Relaxed structures from a DFT study of P on Si's site near the interface of SiO2 on Si3N4

They can include metastable forms and reference structures, such as a clean host or a free molecule. Learned potentials proposed many of the starting structures, and made any amorphous part.

A periodic cell (H11N81O75PSi96, charge -1), relaxed in r2SCAN:
264
Lattice="11.3 0 0 0 11.3 0 0.0291 0.0511 25.4063" pbc="T T T"
O 6.319 10.191 0.141
N 1.845 6.559 0.284
Si 6.89 8.673 0.26
Si 3.197 9.783 0.287
O 10.484 10.605 0.338
O 8.987 5.897 0.352
N 10.716 7.887 0.422
Si 9.613 2.25 0.646
O 4.96 5.985 0.792
N 4.196 8.452 0.836
Si 1.096 1.883 0.901
O 11.076 2.873 0.935
N 1.661 9.322 0.862
Si 6.088 4.848 1.021
Si 3.388 3.901 1.091
N 3.763 11.194 1.062
N 8.295 3.112 1.247
O 2.511 2.553 1.266
Si 5.496 10.964 1.257
Si 10.005 6.615 1.365
N 6.235 1.105 1.548
N 5.005 3.553 1.552
N 9.229 0.876 1.846
N 6.628 8.023 1.85
N 11.221 5.518 1.939
Si 1.542 6.143 1.881
Si 10.597 11.134 1.895
Si 7.743 1.63 2.044
N 0.689 0.864 2.209
N 2.7 4.942 2.251
N 7.073 5.307 2.391
Si 5.04 8.496 2.389
Si 5.456 2.24 2.608
Si 1.298 9.211 2.555
Si 8.019 3.926 2.741
N 5.206 10.14 2.8
Si 3.734 11.072 2.845
Si 7.389 6.937 2.928
N 9.149 7.092 2.878
H 10.268 9.04 2.928
N 10.97 9.77 2.861
N 1.489 7.551 3.032
N 7.007 2.617 3.35
Si 10.996 4.604 3.375
N 4.244 1.348 3.545
H 3.57 7.038 3.476
N 2.387 10.196 3.493
N 0.91 3.424 3.681
N 9.491 3.856 3.673
N 4.408 7.553 3.695
Si 0.718 1.7 3.785
Si 2.412 4.255 3.78
H 9.71 1.774 4.001
N 10.48 1.3 4.444
Si 9.665 6.698 4.508
N 11.173 5.979 4.596
N 6.834 7.368 4.575
N 2.441 5.681 4.673
Si 1.346 6.915 4.673
N 1.954 1.148 4.896
N 3.441 3.54 4.959
Si 3.518 1.879 5.068
N 8.452 5.532 5.11
Si 5.249 7.219 5.147
Si 1.897 10.72 5.076
H 7.379 2.475 5.172
Si 9.045 3.987 5.397
N 0.335 10.402 5.659
Si 10.294 0.307 5.762
N 9.28 7.76 5.833
N 8.057 2.691 5.916
Si 3.306 4.995 5.92
Si 7.797 6.824 5.909
N 4.865 5.674 6.008
N 1.859 7.688 6.181
N 3.075 10.138 6.22
H 10.914 4.899 6.292
N 8.931 10.673 6.259
H 5.558 10.678 6.384
N 10.213 4.227 6.589
N 5.074 8.277 6.553
N 4.18 1.534 6.651
Si 3.358 8.517 6.775
Si 9.304 9.07 6.873
Si 4.287 11.129 6.94
N 10.744 0.844 7.303
N 2.272 5.161 7.338
Si 5.793 5.266 7.413
N 7.012 6.543 7.39
Si 0.367 10.631 7.362
Si 7.476 2.477 7.514
N 6.07 3.536 7.625
Si 1.825 6.787 7.712
N 7.708 9.151 7.737
Si 7.996 10.886 7.737
Si 6.337 8.128 7.845
N 6.807 0.858 7.899
N 10.768 9.28 7.941
N 1.64 0.196 8.14
Si 4.68 2.543 8.061
Si 10.266 3.776 8.199
N 0.6 3.143 8.262
N 3.166 7.679 8.306
Si 0.54 1.481 8.404
N 8.932 2.704 8.479
Si 1.967 4.058 8.607
N 4.227 10.839 8.673
N 4.904 5.535 8.835
N 3.276 3.083 8.866
N 0.588 6.948 8.927
Si 5.674 0.363 9.219
N 8.884 11.164 9.185
Si 0.245 8.601 9.292
Si 4.297 7.009 9.429
Si 2.608 10.956 9.424
N 10.23 4.846 9.546
N 5.622 8.139 9.46
Si 9.41 1.464 9.582
H 5.276 4.976 9.594
N 5.108 1.854 9.69
N 1.704 9.537 9.864
N 11.096 1.266 9.971
H 9.352 4.872 10.046
N 1.712 4.824 10.145
Si 0.247 5.731 10.183
N 6.474 10.644 10.291
Si 3.577 2.288 10.403
N 2.426 0.982 10.661
Si 8.059 11.177 10.677
Si 5.874 9.133 10.84
N 10.905 8.682 10.884
N 8.448 1.579 10.982
N 3.864 6.486 11.026
H 8.797 7.045 11.026
Si 2.925 5.012 11.341
Si 0.656 0.859 11.378
Si 1.178 9.206 11.462
N 3.665 3.464 11.705
N 11.164 6.242 11.823
Si 9.972 7.535 11.759
O 7.052 8.738 11.927
N 4.474 9.168 11.91
N 8.71 10.755 12.237
Si 3.767 7.631 12.313
N 0.957 10.67 12.278
N 2.035 8.001 12.391
Si 9.087 1.171 12.497
N 10.792 1.591 12.613
O 2.224 5.398 12.77
O 5.59 4.726 12.942
Si 1.148 6.603 12.93
Si 7.448 9.928 13.014
N 6.098 11.055 13.033
Si 4.511 3.521 13.262
N 9.605 8.149 13.317
Si 4.622 10.236 13.317
H 10.188 8.954 13.531
O 3.278 11.125 13.515
O 5.399 2.227 13.591
O 8.036 1.644 13.67
N 4.654 7.048 13.753
Si 1.718 10.738 13.802
Si 6 5.948 13.924
O 7.452 6.735 13.896
Si 6.508 1.138 13.96
Si 0.107 1.863 14.17
O 1.153 3.084 14.266
O 0.836 6.875 14.511
Si 8.413 7.922 14.532
O 0.949 0.558 14.632
O 3.582 3.711 14.623
O 1.542 9.41 14.675
N 7.573 9.429 14.667
N 4.853 9.541 14.903
O 10.227 2.073 15.231
O 6.176 5.146 15.334
Si 4.522 7.912 15.251
O 6.398 0.527 15.474
Si 2.242 3.277 15.473
Si 1.535 8.008 15.468
Si 6.282 10.189 15.662
O 3.055 7.607 15.837
O 9.136 7.717 15.957
O 2.428 1.862 16.301
O 5.647 7.394 16.329
O 1.566 4.37 16.509
Si 6.325 5.951 16.73
Si 10.247 1.947 16.842
O 10.542 5.779 16.89
O 0.824 8.239 16.887
O 8.766 1.519 17.247
O 0.102 0.929 17.307
O 7.829 6.068 17.326
Si 9.312 6.76 17.254
O 6.122 9.986 17.271
Si 1.708 0.882 17.445
O 10.602 3.344 17.52
Si 0.244 4.641 17.469
O 1.992 10.557 17.531
O 5.444 5.131 17.767
Si 1.233 9.226 18.132
O 4.632 2.822 18.523
Si 7.968 1.816 18.619
O 7.242 3.266 18.557
O 6.84 0.71 18.744
O 9.649 7.496 18.663
Si 5.828 10.788 18.671
O 4.376 0.185 18.844
O 2.249 1.565 18.813
Si 5.783 3.93 18.79
O 11.106 9.664 18.766
O 0.629 5.001 18.974
O 2.125 8.352 19.193
Si 3.801 1.648 19.276
Si 9.976 8.815 19.574
O 9.002 1.629 19.823
O 8.559 9.554 19.79
O 6.044 9.836 19.965
O 5.783 4.655 20.221
O 3.831 6.507 20.298
Si 2.504 7.438 20.511
Si 0.778 4.919 20.597
O 3.89 2.049 20.838
O 1.982 3.862 20.833
O 1.294 6.442 20.942
Si 7.389 9.871 20.889
O 10.616 8.645 21.066
Si 4.871 5.594 21.172
Si 8.986 1.02 21.337
O 10.754 4.444 21.394
O 7.638 0.061 21.511
O 10.144 11.195 21.458
Si 3.173 3.229 21.711
O 2.88 8.471 21.716
O 5.815 6.567 22.024
O 7.296 8.742 22.049
O 4.129 4.487 22.105
Si 10.825 9.91 22.102
O 0.144 1.997 22.281
O 9.062 2.313 22.278
O 1.101 10.28 22.313
Si 10.358 3.388 22.665
Si 6.851 7.427 22.909
Si 2.179 9.247 22.937
O 2.681 2.51 23.057
O 8.132 6.521 23.296
Si 1.13 2.331 23.493
O 10.125 9.478 23.495
O 9.256 4.246 23.673
O 0.318 3.701 23.841
O 1.239 8.224 23.777
O 3.72 6.748 24.006
O 3.208 9.874 24.043
P 2.438 5.752 24.277
Si 8.354 5.322 24.391
N 6.149 7.831 24.425
H 9.507 1.761 24.703
O 1.194 1.337 24.807
O 3.162 4.491 24.994
O 6.89 4.817 24.983
Si 9.963 9.292 25.081
Si 4.73 7.26 25.169
Si 1.061 8.051 25.365
O 8.457 8.923 25.395

A periodic cell (H11N81O75PSi96, charge +1), relaxed in r2SCAN:
264
Lattice="11.3 0 0 0 11.3 0 0.0291 0.0511 25.4063" pbc="T T T"
Si 0.937 8.111 0.093
O 6.236 10.133 0.129
Si 6.837 8.63 0.224
N 1.728 6.611 0.285
Si 3.214 9.762 0.326
O 8.906 5.966 0.368
N 10.633 7.918 0.431
O 10.427 10.608 0.378
O 4.822 5.812 0.618
Si 9.623 2.195 0.685
N 4.121 8.358 0.842
O 11.131 2.778 0.895
N 1.63 9.404 0.881
Si 6.012 4.761 0.998
Si 1.144 1.79 1.118
Si 3.269 3.712 1.137
N 3.769 11.155 1.108
N 8.316 3.098 1.26
Si 5.497 10.92 1.295
Si 9.943 6.62 1.406
N 4.935 3.463 1.523
N 6.233 1.06 1.569
O 2.495 2.42 1.768
N 6.577 7.944 1.791
N 9.193 0.852 1.881
N 11.164 5.499 1.921
Si 1.487 6.104 1.891
Si 10.524 11.092 1.973
Si 7.722 1.628 2.065
N 2.646 4.909 2.19
N 0.609 0.777 2.329
N 6.99 5.272 2.359
Si 5.007 8.427 2.393
Si 5.426 2.182 2.636
Si 1.274 9.218 2.612
Si 7.978 3.92 2.747
N 5.204 10.06 2.809
Si 7.331 6.893 2.928
N 9.091 7.083 2.881
N 10.923 9.705 2.883
Si 3.748 11.018 2.91
N 1.46 7.532 2.988
H 10.24 8.961 2.982
N 6.969 2.616 3.342
Si 10.94 4.608 3.406
H 3.57 6.915 3.465
N 2.377 10.169 3.533
N 4.286 1.262 3.613
N 0.835 3.424 3.711
N 9.437 3.863 3.685
Si 2.366 4.214 3.75
N 4.372 7.486 3.678
Si 0.659 1.697 3.879
H 9.662 1.864 4.114
N 10.411 1.309 4.491
Si 9.62 6.708 4.528
N 2.407 5.654 4.623
N 11.133 6 4.575
N 6.785 7.365 4.551
Si 1.326 6.901 4.668
N 1.936 1.146 4.915
N 3.418 3.519 4.91
Si 3.508 1.862 5.091
N 8.398 5.547 5.089
Si 1.867 10.721 5.12
H 7.323 2.487 5.201
Si 5.209 7.197 5.154
Si 8.989 4.008 5.423
N 0.296 10.412 5.666
Si 10.24 0.303 5.8
N 9.232 7.769 5.832
N 8.012 2.705 5.927
Si 3.27 4.975 5.892
Si 7.748 6.838 5.907
N 4.828 5.653 5.993
N 1.843 7.675 6.154
N 3.051 10.137 6.236
H 10.857 4.938 6.324
N 8.885 10.665 6.273
H 5.529 10.673 6.387
N 5.043 8.27 6.538
N 10.153 4.266 6.607
N 4.158 1.536 6.664
Si 3.332 8.512 6.777
Si 9.268 9.068 6.896
Si 4.267 11.129 6.96
N 10.707 0.838 7.326
N 2.239 5.146 7.306
Si 5.751 5.258 7.417
N 6.965 6.541 7.378
Si 0.332 10.63 7.381
Si 7.443 2.477 7.535
N 6.038 3.537 7.632
Si 1.797 6.773 7.702
N 7.673 9.143 7.747
Si 7.955 10.882 7.756
N 6.774 0.858 7.908
Si 6.301 8.126 7.854
N 10.74 9.269 7.939
N 1.614 0.197 8.138
Si 4.654 2.544 8.079
N 0.565 3.147 8.242
Si 10.231 3.78 8.213
N 3.134 7.668 8.293
Si 0.516 1.485 8.412
N 8.906 2.699 8.48
Si 1.937 4.055 8.599
N 4.202 10.839 8.684
N 4.861 5.536 8.832
N 3.242 3.078 8.864
N 0.558 6.936 8.91
Si 5.646 0.366 9.236
N 8.86 11.157 9.188
Si 0.226 8.589 9.291
Si 4.262 7.011 9.435
Si 2.58 10.956 9.429
N 5.584 8.143 9.46
Si 9.388 1.458 9.582
N 10.198 4.845 9.558
H 5.237 4.978 9.592
N 5.08 1.858 9.699
N 1.684 9.53 9.858
N 11.073 1.269 9.971
N 1.694 4.829 10.132
H 9.344 4.826 10.097
Si 0.223 5.726 10.184
N 6.451 10.642 10.295
Si 3.547 2.292 10.409
N 2.399 0.984 10.661
Si 8.037 11.177 10.682
Si 5.851 9.133 10.849
N 10.887 8.676 10.878
N 8.424 1.58 10.978
N 3.839 6.493 11.03
H 8.773 7.045 11.027
Si 2.902 5.016 11.337
Si 0.634 0.857 11.378
Si 1.158 9.203 11.46
N 3.653 3.475 11.698
N 11.145 6.241 11.821
Si 9.952 7.533 11.755
O 7.035 8.742 11.93
N 4.457 9.173 11.922
N 8.696 10.759 12.235
Si 3.748 7.637 12.321
N 0.94 10.668 12.275
N 2.015 8.001 12.396
Si 9.067 1.177 12.493
N 10.775 1.589 12.602
O 2.2 5.396 12.765
O 5.594 4.742 12.931
Si 1.127 6.602 12.928
Si 7.433 9.938 13.01
N 6.085 11.065 13.039
Si 4.512 3.539 13.246
N 9.609 8.16 13.311
Si 4.614 10.244 13.332
H 10.179 8.98 13.501
O 3.264 11.124 13.523
O 5.383 2.24 13.598
O 8.021 1.656 13.665
N 4.651 7.06 13.757
Si 1.705 10.736 13.796
Si 6.003 5.964 13.915
O 7.455 6.753 13.904
Si 6.496 1.153 13.961
Si 0.094 1.856 14.152
O 1.125 3.09 14.254
O 0.83 6.866 14.517
Si 8.42 7.943 14.523
O 0.944 0.561 14.63
O 3.57 3.753 14.595
O 1.524 9.412 14.675
N 7.577 9.445 14.662
N 4.858 9.559 14.929
O 10.201 2.031 15.208
O 6.182 5.166 15.329
Si 4.524 7.926 15.255
Si 2.239 3.295 15.429
O 6.399 0.543 15.481
Si 1.534 8.006 15.455
Si 6.305 10.203 15.661
O 3.055 7.617 15.839
O 9.151 7.763 15.954
O 2.472 1.88 16.246
O 5.648 7.416 16.342
O 1.545 4.354 16.495
Si 6.347 5.981 16.714
Si 10.249 1.935 16.812
O 10.562 5.826 16.886
O 0.837 8.248 16.89
Si 9.326 6.798 17.235
O 0.15 0.992 17.315
O 8.813 1.422 17.286
O 7.849 6.104 17.322
O 6.232 10.004 17.29
Si 1.755 0.914 17.381
O 10.508 3.376 17.443
Si 0.209 4.63 17.418
O 2.026 10.588 17.467
O 5.496 5.151 17.771
Si 1.283 9.267 18.08
O 4.742 2.797 18.414
O 7.339 3.275 18.538
Si 8.033 1.815 18.632
Si 5.865 3.92 18.733
O 9.669 7.533 18.658
Si 5.912 10.794 18.679
O 4.443 0.159 18.799
O 2.329 1.574 18.752
O 11.18 9.694 18.784
O 6.898 0.733 18.861
O 0.58 4.915 18.95
Si 3.89 1.644 19.167
O 2.222 8.438 19.153
Si 10.038 8.836 19.553
O 8.654 9.617 19.836
O 9.072 1.678 19.863
O 6.125 9.882 20.018
O 5.844 4.611 20.194
O 3.897 6.504 20.173
Si 2.583 7.438 20.385
Si 0.823 4.927 20.539
O 3.987 2.084 20.721
O 1.947 3.797 20.81
O 1.349 6.464 20.773
Si 7.473 9.896 20.925
Si 4.909 5.584 21.075
O 10.671 8.662 21.067
Si 9.157 1.016 21.329
O 10.802 4.513 21.426
O 10.407 11.297 21.508
O 7.844 0.052 21.609
Si 3.231 3.219 21.59
O 2.961 8.382 21.7
O 4.113 4.519 22.01
O 5.797 6.586 21.962
O 7.34 8.748 22.076
Si 10.907 9.898 22.102
O 9.451 2.284 22.29
O 1.186 10.181 22.403
Si 10.339 3.59 22.7
O 2.826 2.393 22.906
Si 6.83 7.417 22.869
Si 2.33 9.204 22.902
O 1.514 5.483 23.247
O 8.083 6.466 23.272
O 0.369 3.125 23.493
O 10.246 9.461 23.513
O 9.38 4.337 23.785
O 1.444 8.017 23.828
O 3.627 6.76 23.951
Si 1.816 2.751 24.079
P 2.133 6.426 24.145
O 3.265 9.806 24.069
Si 8.307 5.348 24.436
N 6.089 7.779 24.388
H 9.486 1.736 24.735
O 1.585 1.428 25.013
O 2.655 3.847 25.039
O 6.88 4.744 24.977
Si 9.893 9.329 25.077
Si 4.696 7.208 25.156
O 8.378 8.931 25.242

A periodic cell (H11N81O75PSi96, net moment 1 μB), relaxed in r2SCAN:
264
Lattice="11.3 0 0 0 11.3 0 0.0291 0.0511 25.4063" pbc="T T T"
O 6.292 10.091 0.12
Si 6.873 8.58 0.235
N 1.792 6.403 0.336
Si 3.22 9.681 0.307
O 10.513 10.541 0.304
O 8.988 5.883 0.357
N 10.722 7.81 0.399
Si 9.627 2.227 0.667
O 4.994 5.848 0.766
N 4.169 8.296 0.813
O 11.089 2.92 0.894
N 1.682 9.204 0.877
Si 1.155 1.996 1.054
Si 6.156 4.745 1.077
N 3.779 11.094 1.076
N 8.304 3.075 1.284
Si 5.515 10.87 1.273
Si 3.486 3.818 1.414
Si 9.999 6.583 1.414
N 6.277 0.999 1.59
O 2.561 2.522 1.656
N 5.098 3.463 1.696
N 9.268 0.835 1.785
N 6.625 7.902 1.802
Si 10.628 11.093 1.871
N 11.198 5.468 1.989
Si 1.507 6.098 2.009
Si 7.781 1.562 2.062
N 0.684 0.848 2.188
N 2.714 4.965 2.368
N 7.115 5.246 2.427
Si 5.036 8.358 2.381
Si 1.31 9.137 2.594
Si 5.523 2.099 2.721
Si 8.041 3.857 2.814
N 10.988 9.728 2.832
N 5.216 9.998 2.777
N 9.155 7.093 2.887
Si 3.764 10.957 2.883
Si 7.399 6.892 2.967
H 10.264 9.031 2.973
N 1.495 7.487 3.092
N 7.078 2.502 3.398
Si 10.98 4.588 3.473
H 3.643 6.806 3.471
N 2.387 10.134 3.508
N 4.324 1.184 3.6
N 0.885 3.4 3.728
N 9.489 3.822 3.746
N 4.403 7.435 3.679
Si 0.711 1.668 3.823
Si 2.397 4.223 3.899
H 9.743 1.896 4.116
N 10.457 1.245 4.408
Si 9.671 6.714 4.542
N 11.17 5.97 4.629
N 6.822 7.387 4.567
Si 1.387 6.843 4.782
N 1.966 1.108 4.864
N 3.537 3.46 4.854
N 2.444 5.581 4.851
Si 3.541 1.815 5.062
N 8.433 5.559 5.086
Si 1.889 10.687 5.103
H 7.429 2.42 5.225
Si 5.237 7.174 5.168
Si 9.014 4.024 5.476
N 0.317 10.404 5.663
Si 10.27 0.305 5.774
N 9.276 7.78 5.84
Si 7.786 6.851 5.918
N 8.084 2.687 5.965
N 4.908 5.647 5.994
Si 3.403 4.796 6.093
N 1.833 7.706 6.219
N 3.069 10.133 6.239
N 8.91 10.68 6.269
H 10.817 5.037 6.422
H 5.539 10.656 6.422
N 5.055 8.26 6.549
N 4.162 1.524 6.642
N 10.129 4.342 6.686
Si 3.347 8.511 6.803
Si 9.291 9.087 6.898
Si 4.276 11.136 6.973
N 10.734 0.865 7.293
N 2.214 5.186 7.418
Si 5.805 5.263 7.422
N 7.016 6.565 7.397
Si 0.356 10.651 7.374
Si 7.461 2.485 7.564
N 6.114 3.564 7.655
N 7.695 9.163 7.746
Si 1.802 6.797 7.761
Si 7.973 10.902 7.754
N 6.797 0.869 7.897
Si 6.325 8.137 7.853
Si 4.554 2.727 7.955
N 10.754 9.303 7.953
N 1.621 0.224 8.148
N 0.528 3.175 8.296
Si 10.212 3.815 8.276
N 3.149 7.698 8.334
Si 0.514 1.51 8.41
N 8.92 2.71 8.52
Si 1.893 4.088 8.669
N 4.206 10.87 8.698
N 4.918 5.556 8.849
N 3.164 3.074 8.912
N 0.558 6.978 8.97
Si 5.64 0.452 9.214
N 8.867 11.174 9.2
Si 0.224 8.631 9.315
Si 4.289 7.019 9.44
Si 2.593 10.986 9.44
N 5.602 8.166 9.462
Si 9.398 1.471 9.606
N 10.174 4.891 9.612
H 5.29 4.994 9.608
N 5.078 1.944 9.652
N 1.683 9.567 9.879
N 11.081 1.264 9.978
H 9.319 4.877 10.149
N 1.649 4.839 10.213
Si 0.205 5.766 10.227
N 6.427 10.705 10.296
Si 3.566 2.308 10.406
N 2.417 0.987 10.693
Si 8.021 11.203 10.678
Si 5.834 9.186 10.826
N 10.884 8.721 10.904
N 8.425 1.6 10.997
N 3.836 6.507 11.035
H 8.771 7.093 11.057
Si 0.657 0.87 11.375
Si 2.894 5.031 11.365
Si 1.161 9.234 11.476
N 3.655 3.493 11.719
Si 9.953 7.581 11.779
N 11.131 6.283 11.864
O 7.007 8.776 11.919
N 4.438 9.208 11.912
N 8.682 10.77 12.234
Si 3.744 7.661 12.309
N 0.932 10.691 12.3
N 2.017 8.032 12.418
Si 9.071 1.179 12.5
N 10.773 1.606 12.603
O 2.213 5.437 12.803
O 5.619 4.768 12.91
Si 1.127 6.633 12.946
Si 7.409 9.962 12.998
N 6.065 11.092 13.05
Si 4.536 3.567 13.236
N 9.612 8.211 13.335
Si 4.585 10.274 13.318
H 10.151 9.055 13.504
O 5.42 2.281 13.608
O 3.244 11.163 13.555
O 8.046 1.638 13.706
N 4.655 7.076 13.746
Si 1.683 10.767 13.819
Si 6.015 5.992 13.89
O 7.463 6.786 13.888
Si 6.502 1.168 13.973
Si 0.115 1.908 14.128
O 1.228 3.072 14.15
O 0.812 6.893 14.532
Si 8.41 7.981 14.521
O 3.62 3.784 14.614
O 0.885 0.576 14.655
O 1.513 9.445 14.706
N 7.553 9.47 14.652
N 4.828 9.568 14.907
O 10.284 2.262 15.212
Si 4.509 7.934 15.238
O 6.209 5.185 15.3
Si 2.264 3.304 15.385
O 6.372 0.554 15.493
Si 1.524 8.028 15.461
Si 6.27 10.21 15.63
O 3.043 7.628 15.835
O 9.107 7.797 15.971
O 2.453 1.889 16.223
O 5.625 7.416 16.333
O 1.51 4.357 16.427
Si 6.333 5.987 16.691
Si 10.256 2.02 16.799
O 10.493 5.796 16.809
O 0.816 8.24 16.895
O 8.771 1.536 17.148
Si 9.298 6.801 17.222
O 6.167 9.964 17.247
Si 1.708 0.917 17.34
O 0.102 0.992 17.265
O 7.821 6.113 17.335
Si 0.207 4.674 17.377
O 1.978 10.592 17.466
O 10.572 3.381 17.585
O 5.48 5.124 17.722
Si 1.221 9.277 18.083
O 4.718 2.788 18.369
Si 7.998 1.779 18.533
O 7.313 3.25 18.576
O 9.68 7.51 18.65
Si 5.85 10.77 18.617
O 6.853 0.703 18.725
O 2.281 1.588 18.71
Si 5.838 3.911 18.705
O 11.097 9.728 18.728
O 4.392 0.158 18.764
O 0.627 5.132 18.863
Si 3.844 1.645 19.11
O 2.1 8.44 19.195
Si 9.994 8.848 19.525
O 9.082 1.486 19.696
O 8.578 9.581 19.778
O 6.047 9.844 19.945
O 3.856 6.577 20.136
O 5.782 4.634 20.151
Si 2.526 7.479 20.442
Si 0.748 4.992 20.459
O 3.924 2.116 20.659
O 1.823 3.807 20.724
O 1.344 6.445 20.912
Si 7.388 9.849 20.857
Si 4.858 5.633 21.015
O 10.629 8.726 21.031
Si 9.007 0.98 21.228
O 10.657 4.578 21.252
Si 3.152 3.272 21.469
O 7.698 11.328 21.502
O 10.276 0.051 21.61
O 2.924 8.421 21.719
O 3.999 4.58 21.906
O 5.774 6.56 21.949
O 9.022 2.399 22.021
O 7.284 8.719 22.021
Si 10.857 9.93 22.119
Si 10.057 3.583 22.424
O 1.138 10.224 22.368
O 2.73 2.534 22.829
Si 6.809 7.399 22.852
O 0.042 2.784 22.989
Si 2.211 9.167 22.95
O 8.08 6.472 23.26
O 10.15 9.415 23.477
Si 1.455 2.938 23.678
O 9.345 4.34 23.668
O 1.54 4.717 23.762
O 1.313 8.083 23.779
O 3.618 6.427 24.038
O 3.235 9.777 24.06
Si 8.328 5.351 24.421
N 6.088 7.746 24.372
H 9.527 1.816 24.692
P 2.531 5.496 24.665
O 1.543 1.889 24.891
O 6.922 4.732 24.993
Si 9.962 9.227 25.066
O 3.278 4.278 25.246
Si 4.726 7.123 25.16
O 8.44 8.835 25.312
Si 1.067 7.968 25.365
